DFT results

When an antimony interstitial defect (Sb_i) in cubic GaAs (ground-state configuration along the migration path) is calculated with r2SCAN (remark: a rival form or path lies close; this method missed its lab check), the ΔV_rel (q = +1, EF = EV) is 40.8 Å3 and the defect relaxation volume in charge state +1 at EF = E_CBM is 58.6 Å3. When an O atom (bonded to 3 Ga; 2.65 Å from the defect) at an O vacancy holding two H (charge +2; as one H on metal and a hydroxyl; the missing O was bonded to 3 Ga; nearest metals Ga at 1.8 Å, Ga at 1.9 Å, Ga at 2.3 Å, Ga at 3.0 Å and Ga at 3.7 Å) in Ga2O3 with an amorphous structure is calculated with r2SCAN (remark: not checked against measurements; a learned potential made the glass; without the cell's charged background, about 0.2 eV higher per unit of positive charge; with the core hole its sign may differ), the initial-state O 1s core-level binding energy shift relative to the O average in the defect-free film is 0.65 eV and the change in the atom's initial-state O 1s binding energy on introducing the defect is 0.32 eV.